Crystal & Space group & Method & Remark & Formation energy [eV/atom] \\
\hline
AuCuSb2O2Se2 & P-4m2 & revTPSS & doubtful: it includes the strain energy of another functional's geometry & -0.5 \\
CdSn$_{4}$Te$_{5}$ & No. 79 & PET-OMAD-S (machine-learned potential) & - & -0.3 \\
Zn$_{4}$SSe$_{2}$Te & No. 121 & PET-MAD-S 1.6 (machine-learned potential) & - & -0.8 \\
Ti6NbWFe4 & I4/mmm & PBEsol & - & -0.3 \\